Simulation summary

PBEsol on r2SCAN+rVV10 geometries run on free-standing slab model of the anatase (I41/amd) TiO₂ (001) surface containing 6 cation layers, 2×2 cell, with 1 × (3 O replaced by 2 N) on each face per 57 Å² cell (remark: not checked against measurements; these methods wrongly put other TiO2 phases below rutile) finished: energy relative to the bulk rutile (P42/mnm) phase and free NH3 and H2O at 0 K = 597.0 meV per cation, energy of the bulk counterpart above bulk rutile (P42/mnm) = -63.4 meV per cation